HISS gives the carbon–scandium complex (C(i)–Sc(Si)) in 4H-SiC (on the quasi-cubic site of Si, net spin 0 μB at charge +3 and 1 μB at charge +2) (remark: the same atoms are lower as another defect; one charge is never the lowest (negative U); an unsure charge correction) a mass-weighted displacement ΔQ between the charge states (+3/+2) of 1.01 amu^½ Å and a largest displacement of an atom between the charge states (+3/+2) of 0.09 Å.

DD-r2SCAN predicts that Zr on Y's site in cubic Y2O3 (Ia-3) (on the Y site with 6 O neighbours at a mean 2.28 Å, net spin 0 μB at charge +1 and 1 μB at charge 0, in a metastable form at charge +1) has a mass-weighted displacement ΔQ between the charge states (+1/0) of 2.28 amu^½ Å and a largest displacement of an atom between the charge states (+1/0) of 0.15 Å.

DD-r2SCAN gives interstitial O next to interstitial O in InGaZnO4 (P2/m) (with its cations ordered, net spin 1 μB at charge +1 and 0 μB at charge 0) (remark: one charge is never the lowest (negative U); the pair isn't bound at some charges) a mass-weighted displacement ΔQ between the charge states (+1/0) of 4.81 amu^½ Å and a largest displacement of an atom between the charge states (+1/0) of 0.67 Å.

r2SCAN predicts that the vacancy–boron complex (V(C)–B(C)) in cubic diamond (C) (net spin 0 μB at charge +1 and 1 μB at charge 0) has a mass-weighted displacement ΔQ between the charge states (+1/0) of 0.34 amu^½ Å and a largest displacement of an atom between the charge states (+1/0) of 0.04 Å.

DD-r2SCAN gives Mg on Hf's site next to a vacancy of O in HfZrO4 (Pc) (on the O site with 2 Hf + 1 Zr neighbours at a mean 2.11 Å, net spin 0 μB at charge 0 and 1 μB at charge -1) a mass-weighted displacement ΔQ between the charge states (0/-1) of 2.93 amu^½ Å and a largest displacement of an atom between the charge states (0/-1) of 0.24 Å.

r2SCAN gives the potassium–carbon complex (K(i)–C(O)) in alpha-quartz SiO2 (P3_221, #154) (net spin 2 μB at charge +1 and 1 μB at charge 0, in a metastable form at charge +1) a mass-weighted displacement ΔQ between the charge states (+1/0) of 8.07 amu^½ Å and a largest displacement of an atom between the charge states (+1/0) of 1.13 Å.

r2SCAN predicts that C on Si's site next to Ge on Si's site in beta-Si3N4 (P63/m) (net spin 1 μB at charge +1 and 0 μB at charge 0, in a metastable form at charge 0) has a mass-weighted displacement ΔQ between the charge states (+1/0) of 3.89 amu^½ Å and a largest displacement of an atom between the charge states (+1/0) of 0.67 Å.

HSE06 predicts that N on O's site near the interface of amorphous HfO2 on amorphous In3GaZn2O8 (6.4 Å into the amorphous In3GaZn2O8 from interface 1, at a site bonded to 1 Ga + 2 In + 1 Zn) (remark: one site in one model; the glass itself may hold the carrier; includes a wider rearrangement of the stack; this method missed its lab check; includes rebonding) has a mass-weighted displacement ΔQ between the charge states (+2/-1) of 17.7 amu^½ Å.

HSE06 gives the nitrogen interstitial in m-ZrO2 (net spin 1 μB at charge +4 and 0 μB at charge +3, in a metastable form at charge +4) (remark: one charge is never the lowest (negative U)) a mass-weighted displacement ΔQ between the charge states (+4/+3) of 2.56 amu^½ Å and a largest displacement of an atom between the charge states (+4/+3) of 0.14 Å.

HISS gives Ag on Si's site in zinc-blende SiGe (F-43m) (an ordered alloy, net spin 2 μB at charge -1 and 1 μB at charge -2) (remark: the spin is unsure) a mass-weighted displacement ΔQ between the charge states (-1/-2) of 2.06 amu^½ Å and a largest displacement of an atom between the charge states (-1/-2) of 0.07 Å.

DD-r2SCAN predicts that Bi on Sn's site in rutile SnO2 (P42/mnm) (net spin 0 μB at charge +1 and 1 μB at charge 0) has a mass-weighted displacement ΔQ between the charge states (+1/0) of 1.41 amu^½ Å and a largest displacement of an atom between the charge states (+1/0) of 0.11 Å.

HISS predicts that nitrogen-site phosphorus in wurtzite AlN (net spin 0 μB at charge +2 and 1 μB at charge +1, in a metastable form at charge +2) has a mass-weighted displacement ΔQ between the charge states (+2/+1) of 6.11 amu^½ Å and a largest displacement of an atom between the charge states (+2/+1) of 0.79 Å.

HISS gives the carbon–arsenic complex (C(Ge)–As(Ge)) in Ge-I (net spin 0 μB at charge +1 and 1 μB at charge 0) (remark: the pair isn't bound at some charges) a mass-weighted displacement ΔQ between the charge states (+1/0) of 5.79 amu^½ Å and a largest displacement of an atom between the charge states (+1/0) of 0.64 Å.

HSE06 gives the nitrogen–nitrogen complex (N(O)–N(O)) in baddeleyite-type HfO2 (on the O site with 3 Hf neighbours at a mean 2.08 Å and the O site with 3 Hf neighbours at a mean 2.08 Å, net spin 2 μB at charge +2 and 1 μB at charge +1) (remark: the spin is unsure) a mass-weighted displacement ΔQ between the charge states (+2/+1) of 2.64 amu^½ Å and a largest displacement of an atom between the charge states (+2/+1) of 0.13 Å.

r2SCAN gives an aluminum vacancy in rhombohedral LaAlO3 (R-3c, #167) (net spin 0 μB at charge -1 and 1 μB at charge -2) (remark: one charge is never the lowest (negative U); the spin is unsure) a mass-weighted displacement ΔQ between the charge states (-1/-2) of 7.16 amu^½ Å and a largest displacement of an atom between the charge states (-1/-2) of 1.03 Å.

r2SCAN predicts that Hg on Ti's site in tetragonal SrTiO3 (I4/mcm) (net spin 1 μB at charge -1 and 0 μB at charge -2) (remark: one charge is never the lowest (negative U); depends on the cell's size; may include a distortion of the host itself) has a mass-weighted displacement ΔQ between the charge states (-1/-2) of 7.11 amu^½ Å and a largest displacement of an atom between the charge states (-1/-2) of 0.51 Å.